compound & space group & case & method & E(ε) − E(0) [meV/atom] & average in-plane stress (tensile positive) [GPa] \\
\hline
Hg$_{2}$SSe & P$\bar{4}$m2 & +1% biaxial strain in the (001) plane & PBE & 0.616 & 0.352 \\